Simulation summary

TiAu₄ (I4/m, no. 87) by r2SCAN -> calculated density 16.34 g/cm³, energy above the lowest-energy combination of other phases -12 meV/atom, density of states at the Fermi energy 0.38 per eV per atom
Nb3Sb (Pm-3n) by r2SCAN, Reuss's bound at 300 K -> bulk modulus (Reuss bound) at 300 K calculated with r²SCAN 175.4 GPa